Simulation summary

HSE06 hybrid DFT predicts that YIn6GaN8 in P-42m has a computed width of the largest electronic gap close to E_F of 1.366 eV and a computed E_LUMO − E_HOMO of 1.366 eV.
HSE06 hybrid DFT predicts that Sc7MoN8 in P4/mmm (dopants far apart) has a density of states N(E) averaged over approximately E_F ± 0.4 eV of 0.152 states/eV per atom.